{"compound": "beta-TaNO", "method": "GGA-PBEsol", "remark": "doubtful", "directionally averaged hole effective mass (harmonic mean) [m0]": 1.197}
{"compound": "C₂₂H₁₂Te₄", "space_group": "P-1", "method": "rev-vdW-DF2", "remark": "doubtful", "directionally averaged hole effective mass (harmonic mean) [m0]": 2.479}
{"compound": "chalcopyrite zinc silicon diphosphide", "space_group": "I-42d", "system": "-0.8% equibiaxial strain in (110)", "method": "GGA-PBEsol", "directionally averaged hole effective mass (harmonic mean) [m0]": 0.268, "E(ε) − E(0) [meV atom⁻¹]": 1.482, "average in-plane normal stress (+ tensile, − compressive) [GPa]": -1.597, "lab value": "unstrained ZnSiP2 (I-42d): hole mass 0.4 m_e"}
{"compound": "CH7N7O4", "space_group": "Pc", "system": "at 1 GPa", "method": "r²SCAN+D3(BJ)", "remark": "doubtful", "directionally averaged hole effective mass (harmonic mean) [m0]": 4.318}